Computed values

formula; space group; system; functional; remark; result; experiment
Zr3CrAl3Si2; P-62m; -; LDA (VWN); -; net magnetic moment 0.10 μB per atom; -
ordered LaZnAl0.75In0.25; Pm; -0.75% axial strain in the [100] direction; r²SCAN; -; "longest distance from In to its first shell of neighbours 3.489 Å; mean transverse strain 0.214 %"; -
ordered Zr2Co2Al0.5Ga0.5; C2/m; -; vdW-DF-cx; doubtful: it includes the strain energy of another functional's geometry; formation energy -0.50 eV per atom; -
xenon; Im-3m; shear strain of +1.2% between the [001] and [110] directions; r²SCAN; -; theoretical band gap 6.93 eV; unstrained Xe (solid): band gap 9.3 eV (at normal density)
PtCu5Al4; P3m1; biaxially strained by -1.2% in the (0001) plane; TM; doubtful; density of states within about 0.2 eV of the Fermi level 0.298 states/eV per atom; -
BaCuSn3; I4mm; -; GGA-PBEsol; -; volume 26.0 Å³ per atom; -
LaPtGa5; P4/mmm; -; PET-OMat-S (machine-learned potential); -; lowest optical phonon at the zone centre (negative if imaginary) 61.73 cm⁻¹; -
TaSeS; R3m; R3m-ordered, unlike-pair fraction 25%; rev-vdW-DF2; -; "density of states within about 0.4 eV of the Fermi level 0.648 states/eV per atom; energy relative to the R3m order with 15% unlike pairs -7.300 meV/atom"; -
Kr; Fm-3m; -; SCAN+rVV10; -; volume 42.5 Å³ per atom; -
Ca4ZnO5; I4; -; HSE06+BSE; -; refractive index at 589 nm with excitons 2.052; -
FeSi-type chromium monosilicide; -; -; MN12-SX; -; theoretical band gap 0.00 eV; band gap 0 eV (metallic, no gap)
3R-TaS2; R3m; -1% biaxial strain in the (0001) plane; r2SCAN+D3(BJ); -; "density of states within about 0.2 eV of the Fermi level 0.725 states/eV per atom; mean Fermi velocity 2.778 10⁵ m/s; energy relative to the unstrained cell 3.535 meV/atom; mean in-plane stress, positive in tension -2.904 GPa"; -